LaSi₂NbO₈ in I4̄m2 by MACE-MPA-0 (machine-learned potential) -> formation energy -2.92 eV/atom
Al₈CuRh₂Co in Cmmm by PET-OMat-S (machine-learned potential) -> formation energy -0.46 eV/atom